formula & symmetry & functional & Drude plasma energy ħΩ_p [eV] & rms band velocity at the Fermi level [×10⁵ m/s] & ρ0 × λ [×10⁻¹⁶ Ω m²] & ħω_p,min [eV] & maximum plasma frequency [eV] & ρλ product along the best axis [×10⁻¹⁶ Ω m²] \\
\hline
Lu2Au2Sn & P42/mnm & r2SCAN meta-GGA & 3.19 & 5.65 & 30.3 & 2.82 & 3.83 & 19.9 \\
Zr2Pt & Pnma, orthorhombic & r2SCAN meta-GGA & 1.95 & 1.92 & 29.4 & 1.52 & 2.49 & 20.0 \\